Computed values

Q: What does B3LYP-D4/C-PCM give for the first transition state in the aqueous cleavage of the Ge-O bond of Ge(OH)3-OSi(OH)3 (a cluster model of SiGe's oxide) by H2O2 (keeping its O-O bond) (3 further explicit waters, etchant at 1 mol/L, associative path; at this point: Ge-O forms and H transfer)?
A: The Ge-O distance (bond to the leaving group) is 1.796 Å, the magnitude of the imaginary frequency is 454 cm-1, the Ge-O distance (forming bond) is 2.094 Å and the angle between the forming bond and the bond to the leaving group is 91 degrees.

Q: What does B3LYP-D4/C-PCM give for the second intermediate in the aqueous cleavage of the Ge-O bond of Ge(GeH3)3-OH (a cluster model of germanium) by HF2⁻ (3 further explicit waters, etchant at 1 mol/L, associative path; at this point: adduct)?
A: The Ge-O distance (bond to the leaving group) is 1.970 Å, the Ge-F distance (new bond) is 2.372 Å and the angle between the new bond and the bond to the leaving group is 178 degrees.

Task: estimate the ωB97X-D3(BJ) result for gaseous Ge(O)Me2 (name: dimethyloxogermanium).
Answer: Ge-O distance 1.636 Å, Ge-C distance (center to ligand) 1.942 Å, C-Ge-C angle 113 degrees and C-Ge-O angle 123 degrees

Task: estimate the B3LYP-D4/C-PCM result for the first transition state (TS1) in the aqueous reaction of Cl⁻ with Ge(OH)3-OGe(OH)3 (GeO2 model cluster, Ge-O scission) (3 further explicit waters, etchant at 1 mol/L, associative path; at this point: Ge-Cl forms).
Answer: Ge-O distance (bond to the leaving group) 1.791 Å, magnitude of the imaginary frequency 85 cm-1, Ge-Cl distance (forming bond) 2.887 Å and angle between the forming bond and the bond to the leaving group 174 degrees

Task: estimate the B3LYP-D4/C-PCM result for the second transition state in the aqueous cleavage of the Ge-O bond of GeH3-OH by HF with H3O⁺ (3 further explicit waters, etchant at 1 mol/L, its parts already together, associative path; at this point: Ge-O breaks).
Answer: Ge-O distance (bond to the leaving group) 3.377 Å and magnitude of the imaginary frequency 44 cm-1

Q: What does B3LYP-D4/C-PCM give for the first saddle point on the reaction path for Ge–O bond rupture by H3PO4 in water-solvated GeH2(SiH3)-OH (cluster model for SiGe) (3 further explicit waters, etchant at 1 mol/L, associative path; at this point: Ge-O forms and H transfer)?
A: The Ge-O distance (bond to the leaving group) is 1.955 Å, the magnitude of the imaginary frequency is 309 cm-1, the Ge-O distance (forming bond) is 2.446 Å and the angle between the forming bond and the bond to the leaving group is 173 degrees.

Task: estimate the B3LYP-D4/C-PCM result for the third intermediate in the aqueous cleavage of the Ge-O bond of Ge(OH)2F-OGe(OH)3 (a cluster model of GeO2) by water (3 further explicit waters, in pure water, associative path; at this point: adduct).
Answer: Ge-O distance (bond to the leaving group) 2.032 Å

Task: estimate the B3LYP-D4/C-PCM result for the second intermediate in the aqueous cleavage of the Ge-O bond of Ge(OH)2F-OGe(OH)3 (a cluster model of GeO2) by H2O2 (keeping its O-O bond) (3 further explicit waters, etchant at 1 mol/L, associative path; at this point: adduct).
Answer: Ge-O distance (bond to the leaving group) 1.958 Å

Q: What does B3LYP-D4/C-PCM give for the second intermediate in the aqueous cleavage of the Ge-O bond of Ge(OGeH3)(OH)2-OGeH3 (a cluster model of GeO2) by H2O2 (keeping its O-O bond) (3 further explicit waters, etchant at 1 mol/L, associative path; at this point: adduct)?
A: The Ge-O distance (bond to the leaving group) is 1.986 Å.